With r2SCAN+D4, we obtain for ordered Mg0.5Zn0.5Te (P-4m2, No. 115) (-0.75% biaxial strain in the (001) plane) a strain energy per atom of 0.574 meV per atom and a mean in-plane stress σ∥ (positive = tensile) of -0.403 GPa.
Calculations on Y5SbBi4 (Immm, No. 71) with DFT-r2SCAN (remark: without LO-TO splitting) yield a top zone-centre optical mode of 163 1/cm.